Calculated properties

Crystal & Space group & Method & Remark & Theoretical bandgap energy [eV] & experimental value \\
\hline
CaCd$_{2}$Sb$_{2}$ & P-3m1 & r2SCAN+rVV10 & - & 0.6 & - \\
Mg2RuO4 & P4122 & DFT-r2SCAN & - & 0.2 & - \\
LaPtSb & F-43m & DFT-HSE06 & - & 0.8 & - \\
defect chalcopyrite CdGa2Te4 & I-4 & r2SCAN+rVV10 & - & 1.6 & - \\
Dy2CuGe4O12 & P-1 & r2SCAN+rVV10 & 4f levels left out & 1.9 & - \\
AuInTe$_{2}$ & I-42m & r2SCAN+rVV10 & - & 1.4 & - \\
InGeTe$_{3}$ & R-3 & G0W0 with spin-orbit coupling & - & 1.1 & - \\
HgCdSeS & R3m & QSGW & - & 1.1 & - \\
CaZrSb & P4/nmm & HSE06 with spin-orbit coupling & - & 0.0 & - \\
Cs$_{2}$Ta$_{3}$Br$_{9}$ & C2/m & DFT-r2SCAN & - & 1.5 & - \\
YSc2N3 & P-3m1 & DFT-HSE06 & - & 0.9 & - \\
rock-salt LaSb & Fm-3m & DFT-HSE06 & - & 0.0 & band gap = 0 eV (NaCl type, a metal, no gap) \\
W$_{2}$FeB$_{2}$ & Immm & DFT-r2SCAN & - & 0.0 & - \\
HgCdTeSe & R3m & DFT-HSE06 & - & 0.4 & - \\
Y4Co3Ga16 & P4/mmm & DFT-r2SCAN & - & 0.0 & - \\
Bi$_{2}$Mg$_{4}$O$_{9}$ & P-3c1 & DFT-HSE06 & - & 2.9 & - \\